At the optB88-vdW on rev-vdW-DF2 geometries level, an ordered monolayer of the phosphonic acid C10H6F17O3P (R-PO(OH)2 → RPO3H* + ½ H2, R = 1H,1H,2H,2H-perfluorodecyl) on bare (0001)-oriented rhenium surface (remark: not checked against measurements; a small difference, which magnifies errors) shows an incremental reaction energy per added molecule (2.54 → 3.05 nm⁻², negative if exothermic) of -4.1 eV and an incremental reaction energy per added molecule (3.05 → 3.81 nm⁻², negative if exothermic) of -3.8 eV.